| crystal | space group | system | functional | remark | result |
|---|---|---|---|---|---|
| (001) tetragonal Rh2Ir surface | I4_1/amd | 11.4 Å film | hybrid DFT (HSE06) | - | density of states N(E) averaged over approximately EF ± 0.2 eV 0.953 states/eV per atom |
| La2Ru3Co | R-3m | neutral O interstitial, 24-atom cell, from the pure elements | WC | doubtful: it includes the strain energy of another functional's geometry | formation energy -2.23 eV |
| triclinic WCuO4 | - | Ru atom occupying a Cu lattice site, 1 in 4 | vdW-DF-C09 | not the ground state | density of states N(E) averaged over approximately EF ± 0.4 eV 0.454 states/eV per atom; spin polarisation of the electronic states near the Fermi level -52.90 %; total spin magnetic moment of the cell 2.997 μ_B; maximum local spin moment 0.981 μ_B |
| (11-20) trigonal BiSrCsBr6 surface | P312 | 11.5 Å film | HISS | - | ionization potential (IP) 7.65 eV |
| hexagonal Al3RhY3Ge2 | P-62m | - | r2SCAN+rVV10 | - | density of states N(E) averaged over approximately EF ± 0.4 eV 0.279 states/eV per atom |
| triclinic Al3InP3As | P1 | Ga atom occupying an Al lattice site (site 2 of 3), 1 in 12 | r2SCAN+D3(BJ)-ATM | doubtful: it includes the strain energy of another functional's geometry | ΔE_sub 0.41 eV |
| orthorhombic Al2AuTi3 | Cmmm | - | r2SCAN+SOC | - | density of states N(E) averaged over approximately EF ± 0.2 eV 0.928 states/eV per atom |
| CaAg2Se2 | P-3m1 | (11-20) surface, 4.3 Å film | hybrid DFT (HSE06) | - | surface energy 0.43 J/m² |